DFT results

crystal & space group & functional & V/N [A^3/atom] \\
\hline
AgAsSe & Pnma, #62 & r2SCAN+rVV10 & 25.1 \\
Co3Ni12Rh & P4/mmm, #123 & DFT-r2SCAN & 10.9 \\
Ca2Au3In6 & P-62m & DFT-r2SCAN & 25.0 \\
AcFeCoSi2 & I-4m2, #119 & DFT-r2SCAN & 17.9 \\
CsFeP4O12 & P21, #4 & r2SCAN+U & 14.4 \\
CoZnSb6 & C2/m, #12 & r2SCAN+rVV10 & 25.4 \\
Rb2KNpF8 & I-4m2 & r2SCAN+U & 18.4 \\
FeSeS & P21/c, #14 & DFT-r2SCAN & 14.9 \\